rev-vdW-DF2//r2SCAN+rVV10 gives the reaction [C4H9S]* + HfCp2Cl2 → Cl* + [C4H9S]Hf(C5H5)2Cl (HfCp2Cl2 = dichlorobis(cyclopentadienyl)hafnium) at a full inhibitor layer of butanethiol (bound by BuSH → C4H9S* + ½ H2; 5.7 per nm²), less one molecule per cell, on clean Ru(0001) (slab cell with a surface area of 1.57 nm²) (remark: not checked against measurements; a higher saddle may lie on the way; from a constrained structure, not a true saddle) an energy of the transition state with respect to the separated reactants of 2.91 eV and an ETS − EIS, with the adsorbed state as initial state (IS) of 3.45 eV.
ωB97M-V//ωB97X-D3(BJ) gives the ionizing collision of an electron with a free AsH2I molecule producing AsHI + H⁺ + 2e (remark: not checked against measurements) a thermochemical threshold Eth(0 K) of 16.36 eV.
DFT (r2SCAN) predicts that a vacancy of La in rhombohedral LaAlO3 (space group R-3c) (charge -3) has an avg. Bader charge (3 O sites, 2.7 Å from defect center) of -1.56 e, an avg. Bader charge (6 O sites, 2.8 Å from defect center) of -1.55 e, an avg. Bader charge (3 O sites, 2.9 Å from defect center) of -1.55 e and an avg. Bader charge (5 Al sites, 3.2 Å from defect center) of 2.52 e.
optB88-vdW//rev-vdW-DF2 gives CH3CH2CH2CH3 on Ni/Si-terminated NiSi(111) (remark: the same calculation in rev-vdW-DF2 missed its lab check) an Ead (negative = bound) of -0.52 eV and a reaction energy of formation from gaseous CH4 and gaseous H2 of 1.44 eV.
RPBE on rescaled r2SCAN geometries predicts that N at a vacancy trap site in Rh (rhodium) (space group Fm-3m, #225) (remark: not checked against measurements) has a log₁₀ cv for 50% N trapping at 100 °C (cv in vacancies per host atom) of -11.9, a log₁₀ cv for 50% N trapping at 400 °C (cv in vacancies per host atom) of -6.9 and a log₁₀ cv for 50% N trapping at 800 °C (cv in vacancies per host atom) of -4.6.
HSE06 on r2SCAN geometries predicts that a Zn atom (bonded to 4 O; 3.05 Å from the defect) at interstitial H (charge -1; as H on metal; nearest metals In at 1.8 Å, In at 2.3 Å, Zn at 2.4 Å, Zn at 3.0 Å and Zn at 3.1 Å) in amorphous InGaZnO_x (In/Ga/Zn molar ratio 2/1/1) (remark: such values missed their lab check; a learned potential made the glass; usually not the lowest form at this charge) has a QCC C_Q for Zn-67 of -20.2 MHz.
LAK on r2SCAN geometries gives an O atom (bonded to 1 In and 2 Ga at 1.83 to 2.11 Å) in amorphous In-Ga-Zn oxide (In:Ga:Zn = 2:2:1) (defect-free, quenched sample 7) (remark: such values missed their lab check; a learned potential made the glass) a ¹⁷O quadrupolar coupling constant C_Q of 5.50 MHz.
ωB97M-V//ωB97X-D3(BJ) predicts that the gas-phase dissociation NiMe⁺ → Ni⁺ + CH3 (remark: not checked against measurements; the double hybrid and the other functionals disagree) has a dissociation energy D_0 of 2.04 eV.
ωB97M-V//ωB97X-D3(BJ) predicts that the reactant complex of the gas-phase reaction Ru(tmm)(CO)2 + Si(NH2)(OSiH3)3 → RuH(NHSi(OSiH3)3)(tmm)(CO)2 (singlet; second reactant: a molecular model of an amino group on oxide; surface modeled: silicon oxynitride; tmm: trimethylenemethane) (remark: not checked against measurements) has an enthalpy relative to the separated reactants at 298 K of -118.9 kJ mol⁻¹.
r2SCAN+rVV10 predicts that PCl3 on Si(100)(2×1) with a single OH and a single H on each dimer, the OH groups aligned on one side of the row (adsorbed without dissociation, 0.85/nm²) (remark: at best metastable, as a reacted form is lower in r2SCAN+rVV10) has a shortest H-bond distance r(H···Cl), surface O-H donor of 2.42 angstrom and a largest change in P–Cl bond distance upon adsorption of 0.027 angstrom.
r2SCAN+rVV10 predicts that layered hexagonal (held flat) Al0.67Sc0.33N with Mg on 2.08% of the cation sites and Hf on 2.08% of the cation sites (stress-free, one quasi-random Al30Sc16HfMgN48 cell) (remark: not checked against measurements) has a ΔE vs. wurtzite (B4) of 62.4 meV per formula unit.
ωB97M-V without VV10//ωB97X-D3(BJ) predicts that gaseous WH3 (name: tungsten trihydride) (remark: not checked against measurements) has a rotationally averaged electronic polarisability in the static limit of 7.65 Å^3.
RPBE//rev-vdW-DF2 gives breakdown of CHC already adsorbed on molybdenum (321) into CH* and adsorbed C (remark: not checked against measurements) a ΔE of reaction with adsorbates at infinite separation of 0.32 eV.
r2SCAN-D4/SMD//B3LYP-D4 gives the Si–Si oxidation reaction between the HO2⁻ anion and the Si(SiH3)2(OH)–SiH3 molecular cluster model of silicon in water (1 further explicit water, etchant at 1 mol/L, multistep oxidation) (remark: this method missed its lab check; with so few waters the separated reactants lie too high, so the etchant seems too reactive) a Gibbs free energy of the reactant complex relative to the separated reactants at 25 °C of -22.0 kJ mol⁻¹, a first transition-state free energy referenced to the reactants at infinite separation (silicon–oxygen bond formation, 25 °C) of 10.0 kJ mol⁻¹, a Gibbs free energy of the intermediate (adduct) relative to the separated reactants at 25 °C of -8.3 kJ mol⁻¹ and a ΔG(separated reactants → product complex) at 25 °C of -530.9 kJ mol⁻¹.
one-shot HSE06 on r2SCAN+rVV10 orbitals and geometries gives a free-standing (0001) film of 8 cation layers cut from α (corundum, R-3c) Al2O3 (indexed on a 4.8 × 4.8 × 13.0 Å cell, with 3 H2O taken up on each face per 20 Å² cell) (remark: not checked against measurements; the lowest empty level may be a vacuum state; sensitive to the arrangement of H; the k-mesh can miss a band edge) an electron affinity averaged over both surfaces of 0.65 eV and a theoretical VBM–CBM gap (counting any surface states) of 5.69 eV.
HSE06 on r2SCAN geometries predicts that an O atom (bonded to 3 In; 3.46 Å from the defect) at an O vacancy (charge 0; the missing O was bonded to 1 In, 2 Ga and 1 Zn; nearest metals Ga at 1.6 Å, In at 1.7 Å, Ga at 2.1 Å, Zn at 2.5 Å and Zn at 3.6 Å) in amorphous InGaZnO_x (In/Ga/Zn molar ratio 1/2/1) (remark: such values missed their lab check; a learned potential made the glass) has a ¹⁷O quadrupolar coupling constant C_Q of 6.16 MHz.